Computed values

When wurtzite-derived MgGeN2 is calculated with r2SCAN, the mean Bader charge (Mg) is 1.70 e, the mean Bader charge (Ge) is 2.06 e and the mean Bader charge (N) is -1.88 e.